First-principles data

Crystal; Symmetry; System; Method; Remark; Result
amorphous In-Ga oxide (In:Ga = 1:2); -; Ga atom (bonded to 5 O at 1.89 to 2.12 Å), defect-free, quenched sample 5; LAK on r2SCAN geometries; "such values missed their lab check; a learned potential made the glass"; quadrupole coupling C_Q of ⁷¹Ga -22.1 MHz
SiO2/strained-Si0.75Ge0.25(001) (in-plane lattice constant of Si); -; "Si atom (bonded to 2 Si at 2.35 Å and 1 Ge at 2.55 Å; 2.0 Å from the defect's centre; 7.9 Å into the Si0.75Ge0.25 from the interface) at a Si vacancy (charge 0; 8.9 Å into the Si0.75Ge0.25 from the interface) in a stack"; PBEsol ΔSCF on HSE06 geometries; "atoms' shifts narrowly missed their lab check; one small model of the interface; the alloy is an ordered stand-in; the frozen core made Si's shifts 12% too large in test molecules"; final-state (screening) part of the Si 2p shift (relative to the same atom without the defect) -0.45 eV
MgO; -; tin replacing magnesium, spin magnetic moments of 0 and 1 μB in charge states +2 and +1, respectively; DD-r2SCAN; "one charge is never the lowest (negative U); from an extrapolated curve; such barriers missed their lab check, and real ones can be far lower"; classical capture barrier from the configuration-coordinate curves (electron capture at charge +2) 0.21 eV
fluorinated m-ZrO2(-111) with F density 18.0 nm⁻²; -; etch step HCl(g) → Cl (on 1 Zr) + H (on 1 O), with the surface's Zr-F, Zr-F and Zr-F formed, and F-Zr, Zr-F and Zr-F parted (HCl splitting its H-Cl bond, starting over Zr and O), lateral cell size: 1.33 nm²; HSE06-D3(BJ)//r2SCAN+rVV10; "not checked against measurements; a higher saddle may lie on the way; the saddle covers only a later part of the step; the surface is metastable, as it has a lower form"; "activation barrier (from the adsorbed state) 0.95 eV; transition-state energy (relative to the separated reactants) 0.56 eV; overall barrier (largest rise from any state to a later one) 0.95 eV"
HCl* → Cl* + H* on Cl-precovered Mo(110) (8.0 Cl atoms/nm²); -; periodic surface cell of 1.12 square nanometres; harmonic transition-state theory on rev-vdW-DF2; "this method missed its lab check on clean surfaces' barriers; an adsorbed state may be short-lived; the layer rearranges into a higher form than its reference, and a lower one may exist; the saddle is mainly another motion than the bond's breaking"; "log10 of the forward rate constant in s⁻¹ (200 °C) 7.5; log10 of the forward rate constant in s⁻¹ (300 °C) 8.2; log10 of the forward rate constant in s⁻¹ (400 °C) 8.7"
amorphous InZnO_x (In/Zn = 5/1); -; "O atom (neighbours In at 2.08 Å (which has 6 O), In at 2.09 Å (5 O), In at 2.17 Å (5 O); 2.35 Å from the defect) at interstitial H (charge -1; as H on metal; nearest metals Zn at 1.7 Å, In at 1.9 Å, In at 2.3 Å, In at 3.1 Å and In at 3.4 Å)"; r2SCAN; "not checked against measurements; a learned potential made the glass; usually not the lowest form at this charge; without the cell's charged background, about 0.2 eV higher per unit of positive charge; with the core hole its sign may differ"; "initial-state O 1s binding-energy shift (relative to its element's mean in the defect-free film) -0.42 eV; initial-state O 1s binding-energy shift (relative to the same atom without the defect) -0.51 eV"
aqueous cleavage of the Ge-O bond of GeF3-OSi(OH)3 (a cluster model of a silicate of Ge) by water; -; in neat water with 3 additional explicit waters, associative route; PBE0-D3(BJ)/SMD//B3LYP-D4; this method missed its lab check; "Gibbs energy of the third intermediate relative to the separated reactants (adduct, 25 °C) -30.3 kJ/mol; Gibbs energy of the fourth intermediate relative to the separated reactants (adduct, 25 °C) -13.6 kJ/mol; Gibbs energy of the fifth transition state relative to the separated reactants (Ge-O breaks and H transfer, 25 °C) -7.2 kJ/mol; Gibbs energy of the product complex relative to the separated reactants (25 °C) -32.2 kJ/mol"
wurtzite GaN; P63mc; B on Ga's site next to interstitial N, charge +2, Cs symmetry, local vibrational mode: the highest of 11, shared by the defect's B and N; r2SCAN; -; "share of the mode's kinetic energy (on the defect's N) 0.55; share of the mode's kinetic energy (on the defect's B) 0.38; share of the mode's kinetic energy (on an N 1.40 Å from the defect's N, the higher in share of 2 such) 0.03; share of the mode's kinetic energy (on an N 1.40 Å from the defect's N, the lower in share of 2 such) 0.03; angle of the motion from the c axis (for the defect's N) 54 degrees"